DFT results

According to DFT (PBEsol), SnCd$_3$Ag$_4$ (Pmma, orthorhombic) (compare: mixture) has a PBEsol equilibrium volume of 18.76 A^3/atom and a formation energy calculated with the PBEsol functional of -0.042 eV/atom.